formula, theory, remark, E_bind for neutral pair from neutral constituents (energy cost of separating the pair) [eV]
hafnium substituting for molybdenum next to one hydrogen adatom in free-standing monolayer 2H-MoSe2, rev-vdW-DF2, the same atoms are lower as another defect; not checked against measurements, 1.37